ωB97X-D3(BJ) predicts that the gas-phase insertion reaction of GeH2 with Ga(CH3)3 giving Ga(GeH2CH3)(CH3)2 has a Ga Hirshfeld charge (product) of 0.43 e and a Ge Hirshfeld charge (product) of 0.13 e.